Crystal, Symmetry, Functional, Calculated direct gap Eg^dir [eV], Calculated electronic band gap Eg with SOC included [eV]
Sc2TeSe2, "Immm, #71", HSE06, 2.06, 1.16